First-principles data

- am-InGaZnO4, O atom (bonded to 2 In and 1 Zn; 2.78 Å from the defect) at interstitial H (charge -1; as H on metal; nearest metals Ga at 1.6 Å, Ga at 2.1 Å, Zn at 3.3 Å, In at 3.3 Å and Ga at 3.3 Å): HSE06 on r²SCAN geometries (remark: such values missed their lab check; a learned potential made the glass; usually not the lowest form at this charge) quadrupole coupling C_Q of ¹⁷O 3.81 MHz
- a-In–Ga–Zn–O with cation ratio In:Ga:Zn = 1:3:6, O atom (bonded to 1 Ga and 3 Zn; 2.48 Å from the defect) at an O vacancy (charge 0; the missing O was bonded to 1 Ga and 3 Zn; nearest metals Zn at 1.5 Å, Zn at 1.6 Å, Zn at 1.9 Å, Ga at 2.6 Å and Zn at 3.1 Å): r²SCAN (remark: such values missed their lab check; a learned potential made the glass; includes a lasting rearrangement of the glass; the sign means little, as η is near 1) quadrupole coupling C_Q of ¹⁷O 2.16 MHz, field-gradient asymmetry η 1
- amorphous In-Ga oxide (In:Ga = 3:1), O atom (bonded to 4 In; 3.44 Å from the defect) at an O vacancy (charge 0; the missing O was bonded to 3 In; nearest metals In at 1.8 Å, In at 2.2 Å, In at 2.3 Å, In at 2.8 Å and Ga at 3.8 Å): HSE06 on r²SCAN geometries (remark: such values missed their lab check; a learned potential made the glass) quadrupole coupling C_Q of ¹⁷O 3.67 MHz
- amorphous In-Ga-Zn oxide (In:Ga:Zn = 1:3:2), O atom (bonded to 2 Ga and 1 Zn at 1.83 to 2.00 Å), defect-free, quenched sample 1: LAK on r²SCAN geometries (remark: such values missed their lab check; a learned potential made the glass) quadrupole coupling C_Q of ¹⁷O -6.07 MHz
- a-In–Ga–Zn–O with cation ratio In:Ga:Zn = 1:1:2, O atom (bonded to 2 In and 1 Ga at 1.88 to 2.16 Å), quenched structure 3, no defects: r²SCAN (remark: such values missed their lab check; a learned potential made the glass) quadrupole coupling C_Q of ¹⁷O 3.29 MHz, field-gradient asymmetry η 0.67
- amorphous In-Zn oxide (In:Zn = 1:1), O atom (bonded to 3 In and 1 Zn; 3.64 Å from the defect) at an O vacancy holding one H (charge +1; as H on metal; the missing O was bonded to 3 In and 1 Zn; nearest metals In at 2.0 Å, In at 2.3 Å, In at 2.5 Å, Zn at 2.6 Å and Zn at 2.6 Å): r²SCAN (remark: such values missed their lab check; a learned potential made the glass) quadrupole coupling C_Q of ¹⁷O 2.00 MHz, field-gradient asymmetry η 0.53
- amorphous In-Ga-Zn oxide (In:Ga:Zn = 1:4:1), O atom (bonded to 1 In and 2 Ga; 2.93 Å from the defect) at interstitial H (charge -1; as a hydroxyl; nearest metals Ga at 2.4 Å, Ga at 2.4 Å, Ga at 2.5 Å, In at 2.7 Å and In at 2.9 Å): r²SCAN (remark: such values missed their lab check; a learned potential made the glass; metals trap two of the electrons, and in HSE06 such forms are almost never as stable as charge +1; includes a lasting rearrangement of the glass) quadrupole coupling C_Q of ¹⁷O 4.85 MHz, field-gradient asymmetry η 0.76
- amorphous In-Ga-Zn oxide (In:Ga:Zn = 4:1:1), O atom (bonded to 4 In; 2.74 Å from the defect) at an O vacancy holding two H (charge +2; as one H on metal and a hydroxyl; the missing O was bonded to 4 In; nearest metals In at 2.1 Å, In at 2.2 Å, In at 2.3 Å, In at 2.7 Å and In at 3.6 Å): LAK on r²SCAN geometries (remark: such values missed their lab check; a learned potential made the glass; includes a lasting rearrangement of the glass) quadrupole coupling C_Q of ¹⁷O -1.23 MHz
- amorphous GaZnO_x (Ga/Zn = 2/1), O atom (bonded to 3 Ga; 1.63 Å from the defect) at interstitial H (charge -1; as a hydroxyl; nearest metals Ga at 2.4 Å, Zn at 2.4 Å, Ga at 2.7 Å, Ga at 2.9 Å and Ga at 2.9 Å): r²SCAN (remark: such values missed their lab check; a learned potential made the glass; metals trap two of the electrons, and in HSE06 such forms are almost never as stable as charge +1; includes a lasting rearrangement of the glass) quadrupole coupling C_Q of ¹⁷O -2.30 MHz, field-gradient asymmetry η 0.81
- a-In–Ga–Zn–O with cation ratio In:Ga:Zn = 5:1:6, O atom (bonded to 2 In and 2 Zn at 1.97 to 2.41 Å), quenched structure 4, no defects: HSE06 on r²SCAN geometries (remark: such values missed their lab check; a learned potential made the glass) quadrupole coupling C_Q of ¹⁷O 3.51 MHz
- a-In–Ga–Zn–O with cation ratio In:Ga:Zn = 2:1:2, O atom (bonded to 2 Ga and 1 Zn; 3.78 Å from the defect) at interstitial H (charge -1; as a hydroxyl; nearest metals Zn at 2.4 Å, Ga at 2.5 Å, Ga at 2.6 Å, In at 2.8 Å and Ga at 2.8 Å): LAK on r²SCAN geometries (remark: such values missed their lab check; a learned potential made the glass; the structure isn't a minimum in HSE06; it may ionize in a larger cell; metals trap two of the electrons, and in HSE06 such forms are almost never as stable as charge +1; includes a lasting rearrangement of the glass) quadrupole coupling C_Q of ¹⁷O 4.75 MHz
- a-In–Ga–Zn–O with cation ratio In:Ga:Zn = 1:2:1, O atom (bonded to 1 In, 1 Ga and 1 Zn; 3.00 Å from the defect) at an O vacancy (charge +2; the missing O was bonded to 3 Ga; nearest metals Ga at 2.0 Å, Ga at 2.1 Å, Ga at 2.2 Å, Zn at 2.7 Å and Zn at 3.1 Å): LAK on r²SCAN geometries (remark: such values missed their lab check; a learned potential made the glass) quadrupole coupling C_Q of ¹⁷O 5.45 MHz